DFT results

Compound, Symmetry, Case, Functional, "d_min(C–X) at the minimum-energy site in the fault, X = any neighbouring atom [Å]", Shortest bond length of C in the bulk-like region away from the fault [Å], Relaxation volume at a bulk-like site far from the fault plane [Å³]
Zr, P63/mmc, interstitial C at the I2 stacking fault on (0001), r2SCAN meta-GGA, 2.258, 2.267, 7.5